{"formula": "ZnGeAsP", "sg": "I212121", "xc": "BLYP", "cell volume per atom [A^3/atom]": 23.8}
{"formula": "In4P3N", "sg": "P-43m", "case": "neutral missing P atom, 32-atom host supercell, chemical potentials taken from the elemental phases", "xc": "PBEsol", "remark": "doubtful: it includes the strain energy of another functional's geometry", "defect formation enthalpy ΔH_f [eV]": 1.90}